First-principles data

We ran r²SCAN on a (010)-oriented orthorhombic NaCd₃O₄ surface in No. 65 and found that its surface energy is 0.60 J/m².

When a (211)-oriented tetragonal MgNi₄As₂ surface in No. 136 (treated as non-magnetic) is calculated with r²SCAN, the surface energy is 1.20 J/m².

When a (001)-oriented tetragonal CsLaIr₄Ge₂Si₂ surface in No. 99 is calculated with r²SCAN, the surface energy is 0.34 J/m².

We ran r²SCAN on a (010)-oriented orthorhombic MgCdS₂ surface in No. 33 and found that its surface energy is 0.54 J/m².

We ran r²SCAN on a (001)-oriented orthorhombic BaAlTaO₅ surface in No. 64 and found that its surface energy is 0.34 J/m².

We ran r2SCAN+rVV10 on the (11-23) surface of LuAg3Sb2S6 in R3 and found that its surface energy is 0.44 J/m².

When a (110)-oriented monoclinic BaSr₁₁Fe₈O₂₄ surface in No. 12 is calculated with r²SCAN, the surface energy is 0.88 J/m².

We ran r²SCAN on the (10-17) surface of IrCu2Zn in R3m and found that its surface energy is 1.66 J/m².